DFT results

1. hexagonal DyPt2In (P63/mmc, No. 194): r2SCAN meta-GGA Dy 5d PDOS at E_F (states/eV/Dy atom) 0.58, Pt 5d PDOS at E_F (states/eV/Pt atom) 0.22, In 5s PDOS at E_F (states/eV/In atom) 0.048, In 5p PDOS at E_F (states/eV/In atom) 0.74
2. monoclinic La6Sb3AsS2 (C2/m, No. 12): r2SCAN+rVV10 S 3p PDOS at E_F (states/eV/S atom) 0.045
3. orthorhombic VMn2Co3 (Cmmm, No. 65): r2SCAN meta-GGA V 3d PDOS at E_F (states/eV/V atom) 0.77, Mn 3d PDOS at E_F (states/eV/Mn atom) 0.23, Co 3d PDOS at E_F (states/eV/Co atom) 0.17
4. orthorhombic Sn2SbTe4 (Cmmm, No. 65): r2SCAN+rVV10 Sn 5s PDOS at E_F (states/eV/Sn atom) 0.30, Sn 5p PDOS at E_F (states/eV/Sn atom) 0.17, Sb 5s PDOS at E_F (states/eV/Sb atom) 0.18, Sb 5p PDOS at E_F (states/eV/Sb atom) 0.055, Te 5s PDOS at E_F (states/eV/Te atom) 0.012, Te 5p PDOS at E_F (states/eV/Te atom) 0.62